Se-doped GaSb (F-43m, 6.25% of Sb sites substituted, 1.1×10²¹ cm⁻³), periodic array of neutral dopants, at the undoped r2SCAN+rVV10 lattice, no spin-orbit coupling / TASK on r2SCAN geometries (remark: the same calculation in HSE06 missed its lab check; the band is ill-defined at some k-points; the mass is rough, as the band is strongly mixed; the sampled k-points may miss some valleys) / electron optical mass 0.220 m₀ / intraband plasma frequency 2.63 eV